Simulation summary

We ran optB88-vdW//r2SCAN+rVV10 on the reaction Mo(CO)6 → Mo(CO)5* + CO* at a full inhibitor layer of butanethiol (bound by BuSH → C4H9S* + ½ H2; 5.9 per nm²), less one molecule per cell, on bare Mo(110) (1.54 nm² cell) (remark: not checked against measurements; a higher saddle may lie on the way; from a constrained structure, not a true saddle; the inhibitors move aside, over an unknown barrier) and found that its ETS − E(separated reactants) is -1.18 eV and its TS energy on the inhibited surface relative to that on the uninhibited surface, each at its best site is 3.13 eV.

We ran optB88-vdW//r2SCAN+rVV10 on the reaction SiH2I2 → SiH2I* + I* at a full inhibitor layer of butanethiol (bound by BuSH → C4H9S* + ½ H2; 5.6 per nm²), less one molecule per cell, on clean (100)-oriented TiN surface (1.78 nm² of surface per supercell) (remark: not checked against measurements; the reference layer relaxed to a lower form; the top may be a constrained point on the way into the layer) and found that its ETS − E(separated reactants) is -0.11 eV.

We ran HSE06-D3(BJ)//r2SCAN+rVV10 on the reaction N-H* + Ru(EtCp)2 → N-Ru(EtCp)* + EtCpH (Ru(EtCp)2 = bis(ethylcyclopentadienyl)ruthenium) at a full inhibitor layer of butyltrihydroxysilane (bound by Si(nBu)(OH)3 + NH2* → SiC4H11O3* + NH3; 3.4 per nm²) on amorphous Si3N4 film surface with NH2 and NH site densities of 4.3 and 4.3 nm⁻², respectively (1.16 nm² of surface per supercell) (remark: not checked against measurements; from a constrained structure, not a true saddle; its edge-sharing tetrahedra may be unusually reactive; one patch of a glass that a learned potential made; the slab has a lower form) and found that its ETS − E(separated reactants) is 5.77 eV, its ETS − EIS, with the adsorbed state as initial state (IS) is 6.70 eV and its TS energy on the inhibited surface relative to that on the uninhibited surface, each at its best site is 4.09 eV.

We ran r2SCAN on r2SCAN+rVV10 geometries on the reaction Al-O + H2O → Al-OH + H-O of one molecule with one Al-O bond in a-HfAl2O5 (for one 1.71 Å Al–O bond chosen for a low-energy transition state, attacked Al bonded to 4 O, leaving O bonded to 2 Al and 1 Hf at 123° and 128° to that bond) (remark: barely checked against measurements; a learned potential made the glass; other bonds change too; probably about 0.2 eV too low, to judge by coupled cluster on molecules; the search is unsure in glasses with a metal; the attacked bond doesn't fully break) and found that its E(TS) − E(free molecule) − E(empty glass) is 0.32 eV and its activation energy relative to the molecule's lowest-energy state next to the bond is 0.52 eV.

We ran rev-vdW-DF2 on r2SCAN+rVV10 geometries on the reaction Si-O + H2O → Si-OH + H-O of one molecule with one Si-O bond in densified amorphous SiO2 (at one 1.64 Å bond picked for a low product, with the attacked Si bonded to 4 O, and the leaving O to 2 Si at an angle of 123° to the bond) (remark: barely checked against measurements; the glass is a bond-switching model; probably about 0.2 eV too low, to judge by coupled cluster on molecules) and found that its E(TS) − E(free molecule) − E(empty glass) is 0.94 eV and its activation energy relative to the molecule's lowest-energy state next to the bond is 0.88 eV.

When the reaction Hf(OtBu)4 → C16H35HfO4* + H* (by C-H scission; Hf(OtBu)4 = tetrakis(tert-butoxo)hafnium) at a full inhibitor layer of ethanol (bound by EtOH → C2H5O* + ½ H2; 6.7 per nm²) on bare W(110) (1.48 nm² cell) is calculated with optB88-vdW//r2SCAN+rVV10 (remark: not checked against measurements; an unconfirmed saddle), the ETS − E(separated reactants) is 1.74 eV, the ETS − EIS, with the adsorbed state as initial state (IS) is 2.85 eV and the TS energy on the inhibited surface relative to that on the uninhibited surface, each at its best site is 4.09 eV.

We ran PBE0-D3(BJ) on r2SCAN+rVV10 geometries on the reaction Si-H + HCl → Si-Cl + H2 of one molecule with one Si-H bond in hydrogenated amorphous SiCN with 39 atomic percent hydrogen (simulated as Si36N22C28H54) (lowest value found among bonds of this type) (remark: barely checked against measurements; the glass is a bond-switching model; probably about 0.2 eV too low, to judge by coupled cluster on molecules) and found that its E(TS) − E(free molecule) − E(empty glass) is 0.57 eV.

We ran rev-vdW-DF2 on r2SCAN+rVV10 geometries on the reaction Si-O + HF → Si-F + H-O of one molecule with one Si-O bond in silicon oxycarbide (amorphous, 9 at% C, 0 at% H, model formula Si42C10O64) (attack on Si bonded to 3 O and 1 C, cleaving one 1.7 Å bond to O that bridges 2 Si at 125°, site chosen for low TS energy) (remark: barely checked against measurements; the glass is a bond-switching model; probably about 0.2 eV too low, to judge by coupled cluster on molecules) and found that its E(TS) − E(free molecule) − E(empty glass) is 0.07 eV and its activation energy relative to the molecule's lowest-energy state next to the bond is 0.41 eV.

When the reaction Hf-O + H2 → Hf-H + H-O of one molecule with one Hf-O bond in a-HfSiO4 (attack at the Hf of one HfO6 unit, 2.06 Å bond taken as typical, leaving O shared by 3 Hf at 111° and 115° to this bond) is calculated with PBE0-D3(BJ) on r2SCAN+rVV10 geometries (remark: barely checked against measurements; a learned potential made the glass; other bonds change too; probably about 0.2 eV too low, to judge by coupled cluster on molecules; the search is unsure in glasses with a metal; the attacked bond doesn't fully break), the E(TS) − E(free molecule) − E(empty glass) is 1.54 eV and the activation energy relative to the molecule's lowest-energy state next to the bond is 1.59 eV.

When the reaction O-H* + HfCp2Me2 → O-Hf(C5H5)2Me* + CH4 (HfCp2Me2 = bis(cyclopentadienyl)dimethylhafnium) at a full inhibitor layer of acetic acid (bound by AcOH + OH* → C2H3O2* + H2O; 6.7 per nm²), less one molecule per cell, on amorphous HfO2 surface bearing 6.7 OH groups per nm² (1.19 nm² of surface per supercell) is calculated with HSE06-D3(BJ)//r2SCAN+rVV10 (remark: not checked against measurements; a surface atom is drawn up, over an unknown barrier; an unconfirmed saddle; one patch of a glass that a learned potential made), the ETS − E(separated reactants) is 0.76 eV, the ETS − EIS, with the adsorbed state as initial state (IS) is 1.53 eV and the TS energy on the inhibited surface relative to that on the uninhibited surface, each at its best site is 1.23 eV.

We ran r2SCAN+rVV10 on the reaction MoCl5 → MoCl4* + Cl* at a full inhibitor layer of 1-octanethiol (bound by OctSH + OH* → C8H17S* + H2O; 4.5 per nm²) on amorphous Al2O3 with 7.2 OH per nm² (1.11 nm² cell) (remark: not checked against measurements; from a constrained structure, not a true saddle; one patch of a glass that a learned potential made; the slab has a lower form) and found that its ETS − E(separated reactants) is 2.31 eV, its ETS − EIS, with the adsorbed state as initial state (IS) is 2.83 eV and its TS energy on the inhibited surface relative to that on the uninhibited surface, each at its best site is 4.07 eV.

When the reaction Ta-O + H2 → Ta-H + H-O of one molecule with one Ta-O bond in a-Ta2O5 (lowest value found among bonds of this type) is calculated with r2SCAN+rVV10 (remark: barely checked against measurements; a learned potential made the glass; probably about 0.2 eV too low, to judge by coupled cluster on molecules; the search is unsure in glasses with a metal; reducing the cations instead may be far more favourable; the attacked bond doesn't fully break), the E(TS) − E(free molecule) − E(empty glass) is 0.65 eV.